Calculated properties

wurtzite CaO with 4 Zn for Ca in 16 formula units, one quasi-random cell, stress-free / DFT-PBEsol (remark: not checked against measurements; the wurtzite cell's phonons weren't tested) / energy relative to the rock-salt phase 90.8 meV per formula unit
the aqueous cleavage of the Si-H bond of Si(GeH3)3-H (a cluster model of SiGe) by F⁻ with NH4⁺, 3 further explicit waters, etchant at 1 mol/L, its parts already together, associative path / ωB97M-V/SMD//B3LYP-D4 (remark: this method missed its lab check; the change with temperature is unreliable) / Gibbs energy barrier at 80 °C (largest rise from the reactants or any minimum reached first) 114.1 kJ/mol / log10 of the Eyring rate per bond in s⁻¹ (80 °C, 1 mol/L of preassociated etchant) -4.0
theta-alumina, Ga–Si complex (Ga(Al)–Si(Al)), charge-state-specific ground-state geometry / hybrid DFT (HSE06) (remark: not checked against measurements) / relaxation volume (charge -1, Fermi level at the valence band top) 6.6 Å³ / relaxation volume (charge -1, Fermi level at the conduction band bottom) -0.7 Å³ / slope of the formation energy with tensile biaxial strain in the (001) plane (charge -1, Fermi level at the valence band top) -65 meV/% / slope of the formation energy with tensile strain under uniaxial stress along [100] (charge -1, Fermi level at the valence band top) -88 meV/%
GaP (gallium phosphide), S–H complex (S(P)–H(i)), charge 0, atom: Ga with 1 H at 1.62 Å and 3 P at 2.33 Å, 1.6 Å from the defect / r²SCAN ΔSCF (remark: such values missed their lab check, which had only other elements; one k-point can split like atoms by about 0.3 eV) / core-level Ga 2p binding-energy shift (relative to the perfect crystal) -0.42 eV / initial-state part of the Ga 2p shift (relative to the perfect crystal) -0.39 eV / final-state (screening) part of the Ga 2p shift (relative to the perfect crystal) -0.03 eV
decomposition of chemisorbed or physisorbed AlHCl to surface-bound AlCl and H on Al/Ru-terminated RuAl(110) / optB88-vdW//rev-vdW-DF2 (remark: the same calculation in rev-vdW-DF2 missed its lab check; the top lies below the separated reactants or products) / activation barrier from the adsorbed reactant 0.04 eV
adsorbate-free Al(111), surface Al atom (bonded to 9 Al, and to Cl and Ta of the adsorbate; 0.2 Å above the adsorbate-free surface's top heavy atom) beside intact adsorbed TaCl5, adsorbed at a surface density of 0.91 × 10¹⁴ per cm² / PBEsol ΔSCF on r²SCAN+rVV10 geometries (remark: its lab check passed, but had no case like this) / core-level Al 2p3/2 binding energy (from the Fermi level, calibrated to one measured line) 72.75 eV / core-level Al 2p3/2 binding-energy shift (relative to the substrate's own line) 0.11 eV
adsorbate-free W(110), S atom (bonded to 2 H, and to 2 W of the surface) of intact adsorbed H2S, adsorbed at a surface density of 0.88 × 10¹⁴ per cm² / RPBE ΔSCF on r²SCAN+rVV10 geometries (remark: its lab check passed, but had no case like this; at best metastable, as a reacted form is lower) / core-level S 2p3/2 binding energy (from the Fermi level, calibrated to one measured line) 164.25 eV
amorphous In-Ga-Zn oxide (In:Ga:Zn = 1:1:2), In atom (bonded to 6 O; 2.84 Å from the defect) at interstitial H (charge -1; as a hydroxyl; nearest metals Ga at 2.3 Å, Ga at 2.4 Å, In at 2.8 Å, In at 2.8 Å and Zn at 2.9 Å) / DFT (r2SCAN) (remark: such values missed their lab check, which had only other elements; a learned potential made the glass; it may ionize in a larger cell; metals trap two of the electrons, and in HSE06 such forms are almost never as stable as charge +1; includes a lasting rearrangement of the glass) / quadrupole coupling C_Q of ¹¹⁵In 314 MHz / field-gradient asymmetry η 0.78
amorphous In-Zn-O with In:Zn = 5:1, mean spectrum of 8 random O atoms, sample 7, generated by quenching, no defect introduced, smeared by 1 eV, energy axis anchored to the peak position measured for ZnO / LAK with a full core hole on r²SCAN geometries (remark: such values missed their lab check; a learned potential made the glass) / onset of the O K-edge absorption (where the cross-section reaches 0.25 Mb) 531.50 eV / centroid of the O K-edge absorption (over 528 to 548 eV) 538.37 eV / peak energy of the O K-edge absorption (1st of 2 peaks) 533.3 eV / peak energy of the O K-edge absorption (2nd of 2 peaks) 537.1 eV
rearranged form of bare C54-TiSi2(001), after adsorbing 0.6 I per nm², removal of one surface atom as Ti(g), 1.57 nm² cell / r²SCAN+rVV10 (remark: not checked against measurements; an upper bound) / removal energy (at the easiest site found, with any ligands taken from the surface) 6.86 eV
O interstitial near the HfO2–Ge(001) interface, 5.9 Å into the amorphous HfO2 from interface 1, the upper (001) face of Ge against HfO2, bonded to 3 Hf + 1 O at charge 0, bonded to 3 Hf at charge -2 / HISS (remark: one site in one model; includes a wider rearrangement of the stack; the defect moves or rebonds away from this site; its depth differs with its charge; the same calculation in HSE06 missed its lab check) / transition level above valence band of Ge (0/-2) 0.11 eV
gaseous SnCl2(OMe), name: dichloro(methoxo)tin / G0W0@ωB97X-D3(BJ)//ωB97X-D3(BJ) (remark: not checked against measurements) / binding energy of occupied level 7 (counted from the highest, with levels of like energy grouped) 12.3 eV / binding energy of occupied level 8 (counted from the highest, with levels of like energy grouped) 12.4 eV / binding energy of occupied level 9 (counted from the highest, with levels of like energy grouped) 12.7 eV / binding energy of occupied level 10 (counted from the highest, with levels of like energy grouped) 13.0 eV / binding energy of occupied level 11 (counted from the highest, with levels of like energy grouped) 13.5 eV / binding energy of occupied level 12 (counted from the highest, with levels of like energy grouped) 14.6 eV
adsorbate-free Mo(110), band of the symmetric C-H stretch of CH2 bonded to C and Ru (mixed with the antisymmetric C-H stretch of CH3 bonded to C; 2 modes per cell) at the reacting site after the step Ru(dmbd)(CO)3 → Ru(dmbd)(CO)2* + CO* (dmbd = 2,3-dimethylbutadiene), 1.1 nm² per periodic cell / r²SCAN+rVV10 (remark: not checked against measurements; the product may have lower forms) / infrared intensity (per cell, field normal to the surface) 4.3 km/mol
Ni(iPr-dad)2 adsorbed on Al/Ni-terminated NiAl(110) precovered with 1.8 CH3CH(CH2)CH3 per nm², 1.64 nm² cell, iPr-dad: 1,4-diisopropyl-1,4-diazabutadiene / rev-vdW-DF2 (remark: this method missed its lab check on clean surfaces) / adsorption energy (negative if bound) -1.19 eV / change in adsorption energy from the clean surface (positive if weaker) -0.02 eV
amorphous Ga-Zn-O with Ga:Zn = 2:1, O atom (bonded to 2 Ga and 2 Zn; 2.74 Å from the defect) at interstitial H (charge +1; as a hydroxyl; nearest metals Ga at 2.5 Å, Ga at 2.6 Å, Ga at 2.7 Å, Zn at 2.9 Å and Ga at 2.9 Å) / HSE06 on r²SCAN geometries (remark: such values missed their lab check; a learned potential made the glass; includes a lasting rearrangement of the glass) / quadrupole coupling C_Q of ¹⁷O -4.68 MHz
O2 adsorbed on hydroxylated monoclinic ZrO2(-111), with 2.3 terminal OH, 2.3 bridging OH and 2.3 H2O per nm², molecularly adsorbed at 0.75 per nm² / r²SCAN+rVV10 / net Bader charge on the adsorbate -0.01 e / vacuum level shift on adsorption -0.09 eV / magnitude of the adsorbate's Hirshfeld spin moment 1.95 μB
low-density a-InGaZnO4 model with ρ = 5.53 g·cm⁻³, In atom (bonded to 5 O; 3.81 Å from the defect) at an O vacancy (charge 0; the missing O was bonded to 2 In and 2 Ga; nearest metals Ga at 1.8 Å, In at 1.9 Å, Ga at 2.4 Å, In at 2.6 Å and Ga at 3.4 Å) / LAK on r²SCAN geometries (remark: such values missed their lab check, which had only other elements; a learned potential made the glass) / quadrupole coupling C_Q of ¹¹⁵In -220 MHz
amorphous In-Ga-O with In:Ga = 2:1, In atom (neighbours O at 2.09, 2.17, 2.18, 2.22 and 2.23 Å; H at 1.94 Å; nearest metal Ga at 3.09 Å; 1.94 Å from the defect) at an O vacancy holding two H (charge +2; as one H on metal and a hydroxyl; the missing O was bonded to 4 In; nearest metals In at 2.1 Å, In at 2.2 Å, In at 2.5 Å, In at 2.6 Å and Ga at 3.6 Å) / HSE06 ΔSCF on r²SCAN geometries (remark: not checked against measurements; a learned potential made the glass; without the cell's charged background, about 0.2 eV higher per unit of positive charge) / core-level In 3d binding-energy shift (relative to its element's mean in the defect-free film) -0.11 eV
gaseous AlBrI, name: bromoiodoaluminium / binary-encounter-Bethe (BEB) theory on G0W0 levels//ωB97X-D3(BJ) (remark: not checked against measurements) / total electron-impact ionization cross section at 10 eV 0.239 Å² / total electron-impact ionization cross section at 12 eV 1.40 Å² / total electron-impact ionization cross section at 15 eV 4.06 Å² / total electron-impact ionization cross section at 20 eV 7.57 Å² / total electron-impact ionization cross section at 30 eV 11.4 Å² / total electron-impact ionization cross section at 50 eV 13.3 Å²
rutile (titanium dioxide), Re substituting for Ti (Re(Ti)), net magnetization 2 μB (q = +1), 3 μB (q = 0), metastable geometry for q = +1 / HISS + one-dimensional multiphonon theory with HSE06 coupling (remark: the carrier changes its orbital on the way; depends on the cell's size; the host also self-traps holes; from an extrapolated curve; such values missed their lab check badly, and real capture can be far faster) / direct multiphonon capture cross-section at 300 K (hole capture at charge 0) 1.3e-21 cm²
single Cr adatom at a square-microfacet (A-type) step on the Au(111) surface / DFT-PBEsol (remark: the same calculation in r2SCAN+rVV10 missed its lab check on metal adatoms) / adsorption energy at the step's foot, from the free atom (negative if bound) -3.517 eV
amorphous mixed oxide of indium, gallium and zinc in the atomic proportions 1:1:4, Ga atom (neighbours O at 1.85, 1.87 and 1.89 Å; nearest metal Zn at 2.87 Å; 1.76 Å from the defect) with the most spin in its sphere at an O vacancy with one H 2.5 Å away (charge 0; as H on metal; the missing O was bonded to 1 In, 1 Ga and 2 Zn; the metals nearest to the vacant site are Ga at 1.8 Å, Zn at 2.1 Å, In at 2.4 Å, Zn at 2.5 Å and Ga at 3.3 Å) / LAK on r²SCAN geometries (remark: a learned potential made the glass; this form is never the stable one in HSE06) / net s spin on the atom (in its PAW sphere) 0.093 electrons / net p spin on the atom (in its PAW sphere) 0.104 electrons / net d spin on the atom (in its PAW sphere) 0.006 electrons
gaseous Zr(NMe2)3, name: tris(dimethylamido)zirconium / binary-encounter-Bethe (BEB) theory on G0W0 levels//ωB97X-D3(BJ) (remark: not checked against measurements) / total electron-impact ionization cross section at 50 eV 31.4 Å² / total electron-impact ionization cross section at 70 eV 32.8 Å² / total electron-impact ionization cross section at 100 eV 31.6 Å² / total electron-impact ionization cross section at 200 eV 24.7 Å² / total electron-impact ionization cross section at 500 eV 14.4 Å² / total electron-impact ionization cross section at 1000 eV 8.67 Å²
β-Si3N4(0001) with 6.0 F and 6.0 NH per nm², C atom (bonded to 3 H and C; one of 2 alike) of intact adsorbed AlMe2(OiPr), coverage 0.67 per nm² / HSE06 ΔSCF on r²SCAN+rVV10 geometries (remark: its lab check passed, but had no case like this; at best metastable, as a reacted form is lower) / core-level C 1s binding energy (from the vacuum level of the adsorbate-free surface, calibrated to one measured line) 289.52 eV